{"formula": "TaNb₃P₃N", "sg": "Cm, #8", "xc": "optB88-vdW", "remark": "doubtful: it includes the strain energy of another functional's geometry", "mixing energy relative to TaNb₃P₄ and TaNb₃N₄ in the Cm structure [meV/atom]": 148.9}
{"formula": "ordered Ta₀.₅Nb₁.₅PN", "sg": "Cm, #8", "xc": "DFT-LDA", "remark": "doubtful: it includes the strain energy of another functional's geometry", "mixing energy relative to TaNb₃P₄ and TaNb₃N₄ in the Cm structure [meV/atom]": 254.5}